{"compound": "lone Ga ad-atom on Zn(0001)", "method": "r2SCAN+rVV10", "shortest distance to an Zn atom at the most stable adsorption site [Å]": 2.68, "vertical distance above the outermost atom of the clean surface, at the minimum-energy site [Å]": 2.12, "Bader charge in the ground-state adsorption site [e]": 0.18, "abs(μ_spin) on the adatom (Hirshfeld, lowest site) [μB]": 0.00}